{"formula": "one H2O molecule incorporated in a-In2O3 (intact or as two OH groups)", "case": "Fermi level at the conduction band minimum, against water vapour", "xc": "HSE06 (relaxed in HSE06)", "remark": "a learned potential made the glass; not checked against measurements, and a related check on crystals missed; without dispersion", "standard deviation over sites beside voids of the formation energy (charge 0, as two hydroxyls) [eV]": 0.30, "standard deviation over sites beside voids of the formation energy (charge 0, as a whole molecule) [eV]": 0.27}
{"formula": "Mo-site Pd in free-standing 2H-MoSe2 single layer", "xc": "r2SCAN+rVV10", "remark": "such values missed their lab check", "charge-state transition level (2−/−) referenced to the VBM [eV]": 2.02, "charge-state transition level (2−/−) under the CBM [eV]": -0.45, "vacuum-aligned ε(-1/-2) [eV]": -3.56}
{"formula": "gaseous AlMeCl", "case": "name: chloro(methyl)aluminium", "xc": "ωB97M-V//ωB97X-D3(BJ)", "remark": "not checked against measurements", "VIE [eV]": 7.71, "vertical electron affinity EA_v [eV]": 1.18, "adiabatic EA [eV]": 1.59, "vertical detachment energy (VDE) of the anion [eV]": 1.90}
{"formula": "one Co atom on free-standing pristine monolayer GaSe", "xc": "RPBE on r2SCAN+rVV10 geometries", "remark": "the same calculation in r2SCAN+rVV10 missed its lab check", "maximum binding energy over all sites, relative to the free atom (positive = bound) [eV]": 3.03, "saddle-point energy for permeation relative to the free atom [eV]": -1.61}
{"formula": "NiCp2 adsorbed on hydroxylated α-Al2O3(0001), with 15.3 bridging OH per nm²", "case": "adsorbed without dissociation, 0.73/nm²", "xc": "RPBE-D3//r2SCAN+rVV10", "remark": "not checked against measurements", "E_ads (negative for stable adsorption) [eV]": -0.79}
{"formula": "Si substituted at the Ti position in non-crystalline TiSi", "case": "mean across local environments, one per site", "xc": "PBEsol on r2SCAN geometries", "remark": "not checked against measurements; a learned potential made the glass; some hops differ from the host atom's; sites were chosen for an easy hop of the host's atom", "defect-pair binding energy with a neighbouring V_Ti (positive: attractive, negative: repulsive) [eV]": -0.23, "ΔQ relative to Ti self-diffusion (ΔEm − Eb, vacancy mechanism, Eb > 0 for attraction) [eV]": -0.29}
{"formula": "TiSi2", "sg": "Fddd", "case": "Al on Si's site, with a the shortest axis and c the longest", "xc": "RPBE + defect scattering theory", "remark": "not checked against measurements", "direction-averaged residual resistivity per atomic percent in the dilute limit [μΩ cm per at.%]": 2.86}
{"formula": "monoclinic HfO2", "sg": "P21/c", "case": "Ti on Hf's site, charge -1, spin 1/2, about C1 symmetry, nucleus: Hf with 7 O at 2.07 to 2.26 Å, 3.42 Å from the atom with the most spin", "xc": "r2SCAN on HSE06 geometries", "spin-up minus spin-down electron count in the atom's Voronoi cell [electrons]": 0.004}
{"formula": "P42/nmc tetragonal ZrO2, Ca on 6.25% of cation sites, compensating O vacancies on 3.12% of O sites", "case": "zero pressure, one Zr30Ca2O62 SQS", "xc": "r2SCAN+rVV10", "remark": "not checked against measurements", "short lattice constant of the pseudocubic cell [Å]": 5.107, "pseudocubic lattice parameter bpc, with apc ≤ bpc ≤ cpc [Å]": 5.112, "long-axis lattice parameter of the pseudocubic cell [Å]": 5.171}
{"formula": "Sc in place of Al paired with Sc in place of Al at the 180° domain wall on (21-30) in wurtzite AlN", "case": "an IDB* with a kink every 2½ cells, whose step moves those kinks, charge 0, defect at (0.333, 0.667, 0) and (-0.333, 0.333, -0.5) of the non-polar parent's cell, one defect per 82 Å² of wall", "xc": "LDA on r2SCAN+rVV10 geometries", "remark": "not checked against measurements", "overall activation energy for the domain wall to cross the defect, easier direction [eV]": 1.183, "overall DW propagation barrier across the defect site (harder direction) [eV]": 1.183, "ΔE‡ for motion of the undefected domain wall, same area of wall [eV]": 0.976}
{"formula": "an adlayer of SiF on Co/Si-terminated CoSi(100)", "case": "1.17 nm² cell", "xc": "rev-vdW-DF2", "remark": "not checked against measurements", "ΔEf per adsorbate at θ = 0.9 nm⁻² (ref. HF(g), SiH4(g), H2(g)) [eV]": -1.49, "ΔEf per adsorbate at θ = 3.4 nm⁻² (ref. HF(g), SiH4(g), H2(g)) [eV]": -1.83, "ΔEf per adsorbate at θ = 5.1 nm⁻² (ref. HF(g), SiH4(g), H2(g)) [eV]": -1.81, "ΔEf per adsorbate at θ = 6.8 nm⁻² (ref. HF(g), SiH4(g), H2(g)) [eV]": -1.83, "ΔEf per adsorbate at θ = 8.5 nm⁻² (ref. HF(g), SiH4(g), H2(g)) [eV]": -1.79, "ΔEf per adsorbate at θ = 10.2 nm⁻² (ref. HF(g), SiH4(g), H2(g)) [eV]": -1.76}
{"formula": "Si-I", "case": "Cu_i center", "xc": "HSE06", "remark": "a lower state may be missing; a less sure level; may be too deep; less sure for a partly filled d or f shell; this method missed its lab check", "charge-state transition level (0/+) referenced to the VBM [eV]": 1.04, "charge-state transition level (0/+) under the CBM [eV]": 0.10, "lab value": "Si (Fd-3m): defect level below the conduction band 0.15 eV (for Cu, donor, interstitial Cu)"}
{"formula": "gas-phase ion-pair formation e⁻ + W(vinyl)Cl5 → WCl5⁻ + C2H3⁺ + e⁻", "xc": "B2GP-PLYP-D3(BJ)//ωB97X-D3(BJ)", "remark": "not checked against measurements", "Eth (thermochemical, 0 K) [eV]": 6.92}
{"formula": "InGaZnO4 (space group R3m) doped with 1.4×10²¹ cm⁻³ Sn on 11.1% of the In sites", "case": "host crystal with unmixed Ga and Zn layers at its undoped r2SCAN lattice constants, regularly spaced neutral dopants, without spin-orbit effects", "xc": "HSE06 on r2SCAN geometries", "remark": "not checked against measurements", "carrier group velocity at the Fermi surface divided by that of the pristine host band, corrected for the array's zone folding": 1.02, "Bloch character of the unfolded band at the Fermi energy [%]": 97, "Sn band character at EF [%]": 5.1, "wavefunction weight of the undoped band on the replaced atom at kF [%]": 2.9}
{"formula": "Mo(N(CH3)2)4 adsorbed on Mo/Si-terminated tetragonal MoSi2(110)", "xc": "optB88-vdW//rev-vdW-DF2", "remark": "the same calculation in rev-vdW-DF2 missed its lab check on binding energies", "adsorption Gibbs free energy ΔG_ads(T, p) at T = 200 °C and p = 10 Pa, harmonic approximation [eV]": -2.12, "adsorption Gibbs free energy ΔG_ads(T, p) at T = 300 °C and p = 10 Pa, harmonic approximation [eV]": -1.71, "adsorption Gibbs free energy ΔG_ads(T, p) at T = 400 °C and p = 10 Pa, harmonic approximation [eV]": -1.31}
{"formula": "β-Si3N4", "case": "P_N center, charge -1, spin 1/2, on the N site with 3 Si at a mean 1.74 Å, about C1 symmetry, nucleus: Si with 4 N at 1.70 to 1.74 Å, 3.19 Å from the atom with the most spin", "xc": "HSE06", "remark": "this charge is never the stable one; the isotropic part lacks core polarization", "²⁹Si Fermi contact term [MHz]": -121, "b(²⁹Si) (A∥ = a + 2b) [MHz]": -6.94}
{"formula": "F solute at an asymmetric (10 -6 -4 1)/(8 -6 -2 -9) boundary (θ = 70°) in HCP Ru", "case": "lowest-energy structure located, 7.94 solutes per nm²", "xc": "r2SCAN", "remark": "the solute changed the boundary's structure; a lower structure may exist", "minimum F-Ru distance [Å]": 2.04, "⟨q_Bader⟩ of solute F [e]": -0.66, "average Voronoi volume per F solute atom [Å3]": 12.7}
{"formula": "Pd on Se's site in free-standing monolayer 2H-WSe2", "xc": "r2SCAN+rVV10", "remark": "not checked against measurements", "formation energy when neutral (from fcc Pd and solid Se) [eV]": 2.66}
{"formula": "the gas-phase dissociative ionization e⁻ + PH2(CF3) → PH(CF3)⁺ (rearranged) + H + 2 e⁻", "xc": "CCSD(T)//ωB97X-D3(BJ)", "remark": "not checked against measurements", "Eth (thermochemical, 0 K) [eV]": 11.90}
{"formula": "the gas-phase dissociation InMe(OSiMe3)⁻ → In(OSiMe3)⁻ + CH3", "xc": "ωB97M-V//ωB97X-D3(BJ)", "remark": "not checked against measurements", "reaction energy for dissociation at 0 K [eV]": 2.29}
{"formula": "fourth transition state in the aqueous cleavage of the Si-N bond of SiF3-NHSiH3 (a cluster model of silicon nitride) by water (helped by H3PO4)", "case": "3 further explicit waters, etchant at 1 mol/L, associative path; at this point: H transfer", "xc": "B3LYP-D4/C-PCM", "distance between the central Si and the leaving N [Å]": 1.932, "imaginary frequency (absolute value) [cm^-1]": 753}
{"formula": "Mo(110) (clean surface)", "case": "HfCl4 adsorbed on a full inhibitor layer of trimethoxy(propyl)silane (bound by Si(nPr)(OMe)3 → SiC5H13O2* + CH2O* + ½ H2; 2.0 per nm²), less one molecule per cell,, surface cell area 1.54 nm²", "xc": "transition-state theory on r2SCAN+rVV10", "remark": "not checked against measurements; it binds more strongly between the inhibitors; with estimated vibrations", "activation energy of non-dissociative desorption at 250 °C (Arrhenius) [eV]": 2.68, "log10(A_des / s⁻¹) for molecular desorption at 250 °C": 17.1, "log10[k_des,mol (s⁻¹)] at 150 °C": -14.8, "log10[k_des,mol (s⁻¹)] at 250 °C": -8.7, "log10[k_des,mol (s⁻¹)] at 350 °C": -4.5}
{"formula": "gas-phase reaction BH2(CF3) → BH + CHF3", "xc": "CCSD(T)//PBE0-D3(BJ)", "remark": "not checked against measurements", "enthalpy of activation at 298 K (one step) [kJ mol⁻¹]": 392.1}
{"formula": "cation-substituted wurtzite AlN with 12.5 Mg and 12.5 Zr atoms per 100 cation sites and the dopants filling neighboring c-plane layers one at a time", "case": "single-domain configuration, supercell of Al36Mg6Zr6N48, σij = 0 for all components", "xc": "HSE06", "remark": "not checked against measurements", "piezoelectric stress constant e33 [C m⁻²]": 1.34, "piezoelectric stress constant e31 [C m⁻²]": -0.49, "piezoelectric stress constant e15 [C m⁻²]": -0.46, "e31,f piezoelectric coefficient of a substrate-clamped film [C m⁻²]": -0.97}
{"formula": "zincblende InP", "sg": "F-43m", "case": "Co_In center, RTA at 300 K, q = -1, S = 3/2, n_def = 1×10²⁰ cm⁻³, without phonon–carrier scattering", "xc": "PBEsol (partly with r2SCAN force constants) + T-matrix and Boltzmann transport", "remark": "the same calculation in r2SCAN missed its lab check on dopants that give free carriers; the defect's scattering is probably a little low; leaves out scattering by the defect's spin or reorientation", "frequency below which phonons contribute 50% of κL [THz]": 1.2, "phonon MFP at 50% thermal conductivity accumulation [nm]": 560}
{"formula": "orthorhombic GaPtCa", "sg": "Pnma", "case": "DFT-r2SCAN optimised structure, b0 < a0 < c0", "xc": "r2SCAN", "Fermi velocity averaged over the Fermi surface [×10⁵ m/s]": 5.56}
{"formula": "the gas-phase reaction FeBr2 → FeBr + Br", "xc": "CCSD(T)//PBE0-D3(BJ)", "remark": "a ground state's spin is unsure; a large T1 diagnostic", "ΔH_diss(298 K) of the bond [kJ mol⁻¹]": 431.7}
{"formula": "gaseous ZnBr2", "xc": "PBE0-D3(BJ)", "total dipole moment [D]": 0.00, "E_HOMO [eV]": -8.56, "calculated HOMO–LUMO gap [eV]": 6.74, "zero-point vibrational energy (ZPVE) [kJ mol⁻¹]": 4.8, "standard absolute molar entropy, 298 K [J/(mol K)]": 295, "harmonic IR peak position of the most intense band [cm^-1]": 406}
{"formula": "bilayer ZrSe2 (parallel, AbC BcA stacking)", "case": "stacking order: bottom → top, anions: uppercase", "xc": "r2SCAN+rVV10", "remark": "not checked against measurements", "relative energy with respect to AbC AbC stacking [meV per unit cell]": 28.17}
{"formula": "[WO2(OH)(H2O)3]⁺ + H⁺ + e⁻ = [WO(OH)2(H2O)3]⁺ (aqueous)", "xc": "ωB97M-V/SMD//B3LYP-D4 with 12 explicit outer waters", "remark": "the method's mean absolute error on like measurements is 0.19 V", "standard-state reduction potential referenced to SHE [V]": -0.30}
{"formula": "bare non-crystalline InGaZnO4", "case": "surface Zn atom (bonded to 3 O, and to O of the adsorbate; 1.6 Å below the adsorbate-free surface's top heavy atom) beside intact adsorbed MeOH, θ = 0.86 nm⁻²", "xc": "r2SCAN+rVV10", "remark": "one small patch, and a learned potential made the glass", "shortest Zn-O bond distance [Å]": 1.89, "distance from Zn to its farthest bonded O neighbor [Å]": 2.02, "Zn–O(ads) bond length [Å]": 2.02}
{"formula": "W(110) (clean surface)", "case": "reaction C4H7O* → C3H7* + CO* at a full inhibitor layer of butanoic acid (bound by nPrCOOH → C4H7O* + O* + ½ H2; 4.0 per nm²), surface cell area 1.48 nm²", "xc": "r2SCAN+rVV10", "remark": "this method missed its lab check on layers' densities and losses; the products may lie far above their lowest places", "heat of reaction at the DFT energy level (ΔE), to adsorbed products [eV]": 1.71}